intermetallic NiAgCu$_2$ (11$\bar{2}$0) [R$\bar{3}$m, rhombohedral], d$_{slab}$ = 7.9 Å by hybrid DFT (HSE06) (remark: doubtful) => electron work function 4.06 eV
intermetallic Co$_2$PtNi$_3$ (010) [Amm2, orthorhombic], d$_{slab}$ = 3.9 Å by PBEsol+SOC => electron work function 4.79 eV
CoPtSi (cobalt platinum silicide) [F$\bar{4}$3m, cubic], (110) slab, d$_{slab}$ = 9.6 Å by DFT (r2SCAN) => electron work function 4.93 eV
intermetallic Rh$_3$Zn$_2$Al (010) [Cmmm, orthorhombic], d$_{slab}$ = 12.6 Å by hybrid DFT (HSE06) => electron work function 4.82 eV
Y3N2 [R-3m], (11-20) surface, 5.2 Å film by HSE03 => electron work function 2.74 eV
intermetallic TiCoNiZn (100) [I$\bar{4}$m2, tetragonal], d$_{slab}$ = 7.7 Å by hybrid DFT (HSE06) => electron work function 4.28 eV
intermetallic Ti$_3$Ru$_2$ (101) [P4/mmm, tetragonal], d$_{slab}$ = 11.9 Å by DFT-LDA => electron work function 3.44 eV
intermetallic Zr$_2$Rh$_2$In (100) [P4/mbm, tetragonal], d$_{slab}$ = 11.2 Å by r2SCAN+D3(BJ)-ATM+SOC => electron work function 3.61 eV
Sc2C [R-3m], (10-11) surface, 14.1 Å film by hybrid DFT (HSE06) => electron work function 3.06 eV
intermetallic TiNb$_2$Mo (110) [F$\bar{4}$3m, cubic], d$_{slab}$ = 4.5 Å by mBEEF => electron work function 4.36 eV
ZrCoSi (zirconium cobalt silicide) [Pnma, orthorhombic], (001) slab, d$_{slab}$ = 10.6 Å by hybrid DFT (HSE06) => electron work function 3.31 eV
intermetallic Ru$_3$CoAl$_4$ (100) [I4/mmm, tetragonal], d$_{slab}$ = 10.4 Å by vdW-DF-cx => electron work function 4.69 eV